* SiOCH, modeled as methylated amorphous SiO₂ with 2.8 Si-CH₃ and 1.4 OH per nm², reaction [CHO2]* + Ru(tmm)(CO)3 → [CHO2]Ru(tmm)(CO)2* + CO (Ru(tmm)(CO)3 = tricarbonyl(trimethylenemethane)ruthenium) at a full inhibitor layer of HCOOH (bound by HCOOH + OH* → CHO2* + H2O; 1.4 per nm²), 1.45 nm² cell, gas at 10 Pa: transition-state theory on rev-vdW-DF2//r²SCAN+rVV10 (remark: not checked against measurements; an unconfirmed saddle; one patch of a glass that a learned potential made; the slab may have a lower form; with estimated vibrations) log10 of the surface reaction rate constant relative to the adsorbed state, k in s⁻¹, T = 250 °C -5.0